DFT results

formula & space group & system & theory & result & experimental value \\
\hline
ZnCuLaP2 & P3m1 & - & r2SCAN & crystallographic density D_x 5.66 g/cm³; energy relative to competing phases -32 meV/atom; cohesive energy per atom 4.13 eV per atom & - \\
tetragonal bismuth oxybromide(001) slab & P4/nmm & - & HSE06, as a correction to r²SCAN+rVV10 & HSE06-calculated ionization energy (IE) 7.58 eV; EA (HSE06) 4.57 eV & BiOBr (P4/nmm): ionisation energy 5.94 eV (as-prepared powder, UPS) \\
Tl2HfB2O6 & R-3m & - & r²SCAN+rVV10 & net magnetization 0.00 Bohr magnetons per atom & - \\
VMo2O6 & Pmn21 & - & r²SCAN+U & crystallographic density D_x 5.69 g/cm³; energy relative to competing phases 11 meV/atom; density of states at the Fermi level 0.04 per eV per atom & - \\
Zr15Y16SiO56 & R-3m & - & r2SCAN & average volume per atom 12.9 Å^3/atom & - \\
Ta2Mn3Ru & P63/mmc & - & r2SCAN & compression modulus 177 GPa & - \\
RhNiGe(112) slab & Pnma & spin polarisation off & r2SCAN & surface energy 1.80 J m-2 & - \\
Co8ScO16P3F4 & P1 & - & r²SCAN+U & average volume per atom 11.4 Å^3/atom & - \\